Computed values

| Formula | Symmetry | Functional | Result |
|---|---|---|---|
| CrNiPt2 | I4/mmm | DFT (r2SCAN) | sizes of spin moments (with spin-orbit coupling, Cr) 2.94 μB; sizes of spin moments (with spin-orbit coupling, Ni) 0.78 μB |
| K3Re2NCl10 | I4/mmm | r²SCAN+rVV10 | sizes of spin moments (with spin-orbit coupling, Re) 0.76 μB; sizes of spin moments (with spin-orbit coupling, N) 0.27 μB |
| Ra3EuNb2O9 | P-3m1 | DFT (r2SCAN) | sizes of spin moments (with spin-orbit coupling, Eu) 6.39 μB; net spin moment (with spin-orbit coupling) 6.97 μB per formula unit |
| MnGa2TeO8 | Cmmm | r²SCAN+U | sizes of spin moments (with spin-orbit coupling, Mn) 2.61 μB |
| Tl3CuF6 | R-3m | DFT (r2SCAN) | sizes of spin moments (with spin-orbit coupling, Cu) 1.10 μB |
| MnRuIrGe | F-43m | DFT (r2SCAN) | sizes of spin moments (with spin-orbit coupling, Mn) 3.66 μB |
| K2UAs2Se6 | P-1 | r²SCAN+rVV10 | sizes of spin moments (with spin-orbit coupling, U) 1.83 μB |
| CsMnI2Cl | P4/mmm | r²SCAN+U+rVV10 | sizes of spin moments (with spin-orbit coupling, Mn) 4.43 μB |
| NaGd3Ti2Sb2O14 | C2/m | DFT (r2SCAN) | sizes of spin moments (with spin-orbit coupling, Gd) 6.79 μB; net spin moment (with spin-orbit coupling) 6.97 μB per formula unit |
| Ra3Fe2CmO9 | P-3m1 | r²SCAN+U | sizes of spin moments (with spin-orbit coupling, Fe) 3.81 μB; sizes of spin moments (with spin-orbit coupling, Cm) 4.66 μB |
| MgPuO4 | P2_1/c | r²SCAN+U | sizes of spin moments (with spin-orbit coupling, Pu) 1.79 μB; net spin moment (with spin-orbit coupling) 1.89 μB per formula unit |
| V6PdSb | Pm-3 | DFT (r2SCAN) | sizes of spin moments (with spin-orbit coupling, V) 1.13 μB |
| MnSbSe3 | Pnma | r²SCAN+rVV10 | sizes of spin moments (with spin-orbit coupling, Mn) 3.87 μB; net spin moment (with spin-orbit coupling) 4.00 μB per formula unit |
| TaFeSi | P-62m | DFT (r2SCAN) | sizes of spin moments (with spin-orbit coupling, Fe) 2.08 μB |
| Ac3CuMn2O9 | P-3m1 | r²SCAN+U | sizes of spin moments (with spin-orbit coupling, Cu) 0.62 μB; sizes of spin moments (with spin-orbit coupling, Mn) 3.02 μB; net spin moment (with spin-orbit coupling) 6.00 μB per formula unit |
| Li3IrO4 | C2/m | DFT (r2SCAN) | sizes of spin moments (with spin-orbit coupling, Ir) 0.74 μB |
| Tl2Hg2UI6 | C2/m | r²SCAN+rVV10 | sizes of spin moments (with spin-orbit coupling, U) 1.98 μB |
| Tl3InU2Se6 | C2/m | r²SCAN+rVV10 | sizes of spin moments (with spin-orbit coupling, U) 2.28 μB |
| SrGaPuO5 | C2/c | DFT (r2SCAN) | sizes of spin moments (with spin-orbit coupling, Pu) 2.53 μB; net spin moment (with spin-orbit coupling) 2.84 μB per formula unit |
| LaIn2PuTe4 | P2/m | r²SCAN+rVV10 | sizes of spin moments (with spin-orbit coupling, Pu) 4.84 μB |
| Cs3RbRe2O8 | C2/m | DFT (r2SCAN) | sizes of spin moments (with spin-orbit coupling, Re) 0.28 μB |
| Nb2WO6 | P4_2/mnm | r²SCAN+U | sizes of spin moments (with spin-orbit coupling, Nb) 0.26 μB; sizes of spin moments (with spin-orbit coupling, W) 1.28 μB |
| NaCmI4 | P-1 | r²SCAN+rVV10 | sizes of spin moments (with spin-orbit coupling, Cm) 6.67 μB |
| CmSb3S6 | P21/m | r²SCAN+rVV10 | sizes of spin moments (with spin-orbit coupling, Cm) 6.55 μB |